Simulation summary

amorphous InGaZnO4, O atom (bonded to 2 In, 1 Ga and 1 Zn; 3.34 Å from the defect) at an O vacancy (charge 0; the missing O was bonded to 1 In, 1 Ga and 1 Zn; nearest metals Ga at 1.8 Å, In at 2.1 Å, Zn at 2.4 Å, Ga at 2.8 Å and Ga at 3.2 Å); r2SCAN (remark: such values missed their lab check; a learned potential made the glass; it may ionize in a larger cell); quadrupole coupling C_Q of ¹⁷O: -2.04 MHz; field-gradient asymmetry η: 0.66